First-principles data

compound & symmetry & case & functional & remark & E$_{vac}$ − E$_{CBM}$ [eV] & experimental value \\
\hline
monoclinic In$_{6}$TeSe$_{2}$S$_{3}$ & Cm, #8 & ultrathin sheet, 2 layers & PBE+D3(BJ) & doubtful & 5.0 & - \\
alpha-quartz germanium dioxide (0001) surface & P3$_{2}$21, #154 & 7.6 Å film & DFT (r2SCAN) & - & 5.3 & - \\
ScAlN2 & - & (110) film, about 8 Å thick ({100} on the underlying cubic axes), with Lu for the outermost Sc & HSEsol & - & 1.5 & - \\
tetragonal copper indium telluride (CuInTe$_{2}$) & I-42d, #122 & (1 1 0) slab, 8.9 Å film & DFT (r2SCAN) & - & 4.0 & - \\
wurtzite InN & P63mc & (10-10) surface, 9.3 Å film & HSEsol & - & 4.8 & InN (P63mc): electron affinity 5.8 eV (approximate value) \\
α-molybdenum trioxide & - & ultrathin sheet, 2 layers & HSE06@PBE & - & 6.3 & MoO3 (Pnma): electron affinity 6.4 eV \\
tetragonal stannous fluoride (SnF$_{2}$) & P4$_{1}$2$_{1}$2, #92 & (0 0 1) slab, 6.3 Å film & DFT (LDA) & - & 2.9 & - \\
Mg3SSe2 & I-4m2 & (100) surface, 8.3 Å film & HSE06@PBE & - & 3.1 & - \\
CdSnCl$_{6}$ & - & ultrathin sheet & DFT-PBE & - & 5.0 & - \\
monoclinic ZrO2 & P21/c & (010) surface, 5.2 Å film & WC & - & 0.9 & ZrO2 (phase not stated): electron affinity 2.07 eV \\
6H-CdI2 & P-3m1 & sheet, 1 layer & vdW-DF & - & 4.2 & - \\
MoTe4Br & - & sheet & DFT-PBE & - & 4.0 & - \\
ZrSnS$_{4}$ & - & (110)-cut slab, about 8 Å thick ({100} on the underlying cubic axes), with Se for the outermost S & DFT-PBE & - & 5.1 & - \\
ZnBi2Se4 & - & sheet & DFT (r2SCAN) & - & 4.5 & - \\
rhombohedral cadmium chloride (CdCl$_{2}$) & R-3m, #166 & ultrathin sheet, 5 layers & revPBE+D3(BJ) & - & 4.3 & - \\
orthorhombic CdPdO$_{2}$ (1 1 0) surface & Pmna, #53 & 3.5 Å film & DFT (LDA) & - & 5.3 & - \\